Calculated properties

gaseous LaCl3 (name: lanthanum trichloride) was studied in ωB97M-V//ωB97X-D3(BJ), where its Cl 3p character of the orbital vacated on vertical ionization equals 96 % and its rms radius of the orbital vacated by ionization without geometry relaxation equals 2.7 Å.
gaseous SiH2MeCl (name: chloro(methyl)silane) was studied in ωB97M-V//ωB97X-D3(BJ), where its Cl 3p character of the orbital vacated on vertical ionization equals 53 %, its C 2p character of the orbital vacated on vertical ionization equals 25 %, its H 1s character of the orbital vacated on vertical ionization equals 13 %, its Si 3p character of the orbital vacated on vertical ionization equals 5 % and its rms radius of the orbital vacated by ionization without geometry relaxation equals 1.9 Å.
gaseous CuCl(OH) (name: chloro(hydroxo)copper) was studied in ωB97M-V//ωB97X-D3(BJ), where its Cl 3p character of the orbital vacated on vertical ionization equals 75 %, its Cu 3d character of the orbital vacated on vertical ionization equals 23 % and its rms radius of the orbital vacated by ionization without geometry relaxation equals 1.4 Å.
Within ωB97M-V//ωB97X-D3(BJ), gaseous RuCl2(CO)3 (name: tricarbonyldichlororuthenium) is found to have a Cl 3p character of the orbital vacated on vertical ionization of 61 %, a Ru 4d character of the orbital vacated on vertical ionization of 34 % and an rms radius of the orbital vacated by ionization without geometry relaxation of 2.0 Å.
gaseous GeFCl (name: chlorofluorogermylene) was studied in ωB97M-V//ωB97X-D3(BJ), where its Cl 3p character of the orbital vacated on vertical ionization equals 39 %, its Ge 4s character of the orbital vacated on vertical ionization equals 30 %, its Ge 4p character of the orbital vacated on vertical ionization equals 17 %, its F 2p character of the orbital vacated on vertical ionization equals 12 % and its rms radius of the orbital vacated by ionization without geometry relaxation equals 1.8 Å.
gaseous [TaCl5]2 (name: tantalum pentachloride dimer) was studied in ωB97M-V//ωB97X-D3(BJ), where its Cl 3p character of the orbital vacated on vertical ionization equals 98 % and its rms radius of the orbital vacated by ionization without geometry relaxation equals 2.7 Å.
gaseous NHCl2 (name: dichloroamine) was studied in ωB97M-V//ωB97X-D3(BJ), where its Cl 3p character of the orbital vacated on vertical ionization equals 54 %, its N 2p character of the orbital vacated on vertical ionization equals 38 %, its N 2s character of the orbital vacated on vertical ionization equals 6 % and its rms radius of the orbital vacated by ionization without geometry relaxation equals 1.6 Å.
gaseous CuFCl (name: chlorofluorocopper) was studied in ωB97M-V//ωB97X-D3(BJ), where its Cl 3p character of the orbital vacated on vertical ionization equals 91 %, its Cu 3d character of the orbital vacated on vertical ionization equals 6 % and its rms radius of the orbital vacated by ionization without geometry relaxation equals 1.3 Å.
gaseous PtOCl2 (name: dichlorooxoplatinum) was studied in ωB97M-V//ωB97X-D3(BJ) (remark: a ground state's spin is unsure; spin-contaminated; lacks the spin-orbit correction), where its Cl 3p character of the orbital vacated on vertical ionization equals 54 %, its Pt 5d character of the orbital vacated on vertical ionization equals 34 %, its O 2p character of the orbital vacated on vertical ionization equals 11 % and its rms radius of the orbital vacated by ionization without geometry relaxation equals 2.0 Å.
Within ωB97M-V//ωB97X-D3(BJ), gaseous CH2(SiCl3)2 (name: bis(trichlorosilyl)methane) is found to have a Cl 3p character of the orbital vacated on vertical ionization of 61 %, a C 2p character of the orbital vacated on vertical ionization of 33 % and an rms radius of the orbital vacated by ionization without geometry relaxation of 2.6 Å.
Within ωB97M-V//ωB97X-D3(BJ), gaseous WOCl4(PMe3) (name: tetrachlorooxo(trimethylphosphine)tungsten) is found to have a Cl 3p character of the orbital vacated on vertical ionization of 57 %, a P 3p character of the orbital vacated on vertical ionization of 22 %, a C 2p character of the orbital vacated on vertical ionization of 5 %, a W 5d character of the orbital vacated on vertical ionization of 4 %, a P 3s character of the orbital vacated on vertical ionization of 4 % and an rms radius of the orbital vacated by ionization without geometry relaxation of 2.3 Å.
gaseous TiCl4(PMe3) (name: tetrachloro(trimethylphosphine)titanium) was studied in ωB97M-V//ωB97X-D3(BJ), where its Cl 3p character of the orbital vacated on vertical ionization equals 38 %, its P 3p character of the orbital vacated on vertical ionization equals 35 %, its C 2p character of the orbital vacated on vertical ionization equals 7 %, its Ti 3d character of the orbital vacated on vertical ionization equals 7 %, its P 3s character of the orbital vacated on vertical ionization equals 6 % and its H 1s character of the orbital vacated on vertical ionization equals 5 %.
Within ωB97M-V//ωB97X-D3(BJ), gaseous GeF3Cl (name: chlorotrifluorogermane) is found to have a Cl 3p character of the orbital vacated on vertical ionization of 92 %, a F 2p character of the orbital vacated on vertical ionization of 5 % and an rms radius of the orbital vacated by ionization without geometry relaxation of 1.3 Å.
gaseous Si2HCl5 (name: pentachlorodisilane) was studied in ωB97M-V//ωB97X-D3(BJ), where its Cl 3p character of the orbital vacated on vertical ionization equals 60 %, its Si 3p character of the orbital vacated on vertical ionization equals 21 %, its H 1s character of the orbital vacated on vertical ionization equals 7 %, its Si 3s character of the orbital vacated on vertical ionization equals 6 %, its portion of the vertically ionised orbital falling outside the shells occupied in the free atoms equals 6 % and its rms radius of the orbital vacated by ionization without geometry relaxation equals 2.4 Å.
Within ωB97M-V//ωB97X-D3(BJ), gaseous AgCl(CNMe) (name: chloro(methyl isocyanide)silver) is found to have a Cl 3p character of the orbital vacated on vertical ionization of 90 %, an Ag 4d character of the orbital vacated on vertical ionization of 8 % and an rms radius of the orbital vacated by ionization without geometry relaxation of 1.4 Å.
gaseous GeCl2(py) (name: dichloro(pyridine)germanium) was studied in ωB97M-V//ωB97X-D3(BJ), where its Cl 3p character of the orbital vacated on vertical ionization equals 40 %, its Ge 4s character of the orbital vacated on vertical ionization equals 28 %, its Ge 4p character of the orbital vacated on vertical ionization equals 24 % and its rms radius of the orbital vacated by ionization without geometry relaxation equals 2.0 Å.